Computed values

r2SCAN predicts that Ba2 Hg1 Te3 (Pnma, orthorhombic) has an average volume per atom of 38.3 Å³/atom.
r²SCAN+U gives Nb6 O11 V4 (P-3m1, trigonal) an average volume per atom of 11.3 Å³/atom.
a model fitted to full electron-phonon transport (PBEsol, on bands fitted to HSE06's) predicts that 3C-SiC (F-43m) has a highest direction-averaged electron power factor (PF), modelled by a fit to full matrix elements of 130 μW/(cm K²).
r2SCAN predicts that Bi2 O7 Si2 (P21/c, monoclinic) has a calculated band gap of 4.29 eV.
r²SCAN, at 300 K with vibrations predicts that Nb2Ni (Fmmm) has a vibrationally corrected r²SCAN volume at room temperature of 15.51 Å³/atom.
r²SCAN+rVV10 gives a Pt1 S4 Se4 Sn3(10-10) slab (P-3m1, trigonal) a specific surface energy of 0.62 J m⁻².
r²SCAN+rVV10 predicts that Bi2 O2 S1 (Pnnm, orthorhombic) has a shear modulus μ of 26 GPa and an E of 69 GPa.
r2SCAN gives B4 Y1 Zr1 (P6/mmm, hexagonal) a ΔEf of -0.86 eV per atom.
r2SCAN predicts that Ba3 O6 Y2 (I4/mmm, tetragonal) has an electronic part of the relative permittivity at the r²SCAN level of 3.86.
r²SCAN+U predicts that Mn2V3F10 (C2/m) has an incompressibility of 46 GPa.
r²SCAN+rVV10 predicts that K2Mg3Te4 (Pm) has a ΔEf of -1.15 eV per atom.
r²SCANh predicts that ordered Hg0.2Zn0.8SiAs2 (P1, triclinic) (remark: without LO-TO splitting) has a top zone-centre optical mode of 415 cm⁻¹.
r2SCAN gives Ca4 N3 Sc1 (R-3m, rhombohedral) (spin-orbit: if heavy) a phonon-limited electrical resistivity at room temperature in the lowest-resistivity direction of 5.09 μΩ·cm, an electrical resistivity anisotropy ratio (max/min) of 131.62, a phonon-limited resistivity at 77 K from the Ziman formula (r2SCAN, including any spin-orbit correction) of 0.64 μΩ·cm, a phonon-limited TCR at room temperature (r2SCAN, including any SOC correction) of 0.422 % per K, an electron transport relaxation time τtr at room temperature (Drude model, r2SCAN, incl. any SOC correction) of 90.3 fs and a ħω_p (r2SCAN, incl. any SOC correction) of 2.67 eV.
PBEsol gives Ba4 Cd1 O12 Sb3 (Im-3m, cubic) a net spin moment of 0.00 Bohr magnetons per atom.
r2SCAN gives B6 Li1 Si7 (Cmce, orthorhombic) a reflectance at a wavelength of 58.4 nm from time-dependent density functional theory of 8.4 %, a reflectance at a wavelength of 30.4 nm from time-dependent density functional theory of 0.30 %, an absorption length at 58.4 nm (TDDFT) of 28.8 nm and an absorption length at 30.4 nm (TDDFT) of 152.1 nm.
r²SCAN+rVV10 gives Bi1 Se2 Si1 (R-3m, rhombohedral) an incompressibility of 65 GPa.
r²SCAN+rVV10 gives an O7 Sc2 Si2(010) slab (P21/c, monoclinic) a specific surface energy of 1.28 J m⁻².
r2SCAN predicts that Ba1 Ni2 P2 (I4/mmm, tetragonal) has a ΔEf of -0.89 eV per atom.
r2SCAN predicts that B1 Cu1 S4 Sr1 (I-4, tetragonal) has an incompressibility of 53 GPa.
r²SCAN+U gives La2CuScO6 (P21/c) a shear modulus μ of 81 GPa and an E of 209 GPa.
r2SCAN predicts that ordered W0.25Mo0.75Re (Pm, monoclinic) has an average volume per atom of 15.5 Å³/atom.
r²SCANh gives O3 Pb1 Ti1 (R3m, rhombohedral) a calculated min. direct gap of 3.46 eV, a bandgap calculated with spin–orbit coupling (SOC) of 3.30 eV, a D_calc of 8.09 g/cm3 and an energy relative to the most stable decomposition products of 13 meV atom⁻¹. In the lab, O3 Pb1 Ti1 (macedonite, tetragonal perovskite, P4mm) shows a density of 7.82 g/cm³.
HSE06 predicts that Mg4 O5 V1 (P-3m1, trigonal) (temperature: 300) (remark: without scattering by spins) has a BTE-calculated κ_latt in the direction of easiest heat flow at room temperature (DFT-HSE06) of 24.76 W/(m·K), a directionally averaged lattice thermal conductivity κL of the isotopically pure crystal at room temperature from the HSE06 phonon BTE of 24.16 W/(m·K), a lattice thermal conductivity along the a axis at room temperature from the Boltzmann transport equation with HSE06 of 24.76 W/(m·K), a κph,b (300 K, HSE06 BTE) of 24.76 W/(m·K) and a lattice thermal conductivity along the c axis at room temperature (BTE, HSE06) of 17.18 W/(m·K).
r2SCAN gives B10 Sc2 Ti3 (P6/mmm, hexagonal) an energy relative to the most stable decomposition products of 1 meV atom⁻¹ and a N(EF) of 0.23 per eV per atom.